{"formula": "gas-phase reaction SiMe(OH)3 → Si(OH)3 + Me", "xc": "a collision-limit estimate on r2SCAN-D4//PBE0-D3(BJ)", "remark": "not checked against measurements", "log10 of the upper-bound first-order rate constant (s⁻¹) in the high-pressure limit at 200 °C": -23.0, "log10 of the upper-bound first-order rate constant (s⁻¹) in the high-pressure limit at 300 °C": -15.9, "log10 of the upper-bound first-order rate constant (s⁻¹) in the high-pressure limit at 400 °C": -10.8}
{"formula": "gas-phase reaction [InH2Br]2 → 2 InH2Br", "xc": "a collision-limit estimate on ωB97M-V//PBE0-D3(BJ)", "remark": "not checked against measurements", "log10 of the upper-bound first-order rate constant (s⁻¹) in the high-pressure limit at 200 °C": 4.4, "log10 of the upper-bound first-order rate constant (s⁻¹) in the high-pressure limit at 300 °C": 6.7, "log10 of the upper-bound first-order rate constant (s⁻¹) in the high-pressure limit at 400 °C": 8.3}
{"formula": "gas-phase reaction La(C5Me5)3 → La(C5Me5)2 + C5Me5", "xc": "a collision-limit estimate on r2SCAN-D4//PBE0-D3(BJ)", "remark": "not checked against measurements; the functionals disagree widely", "log10 of the upper-bound first-order rate constant (s⁻¹) in the high-pressure limit at 200 °C": -4.8, "log10 of the upper-bound first-order rate constant (s⁻¹) in the high-pressure limit at 300 °C": 0.2, "log10 of the upper-bound first-order rate constant (s⁻¹) in the high-pressure limit at 400 °C": 3.7}
{"formula": "gas-phase reaction GaBr3(NHMe2) → GaBr3 + HNMe2", "xc": "a collision-limit estimate on ωB97M(2)//PBE0-D3(BJ)", "remark": "not checked against measurements", "log10 of the upper-bound first-order rate constant (s⁻¹) in the high-pressure limit at 200 °C": 1.7, "log10 of the upper-bound first-order rate constant (s⁻¹) in the high-pressure limit at 300 °C": 4.7, "log10 of the upper-bound first-order rate constant (s⁻¹) in the high-pressure limit at 400 °C": 6.7}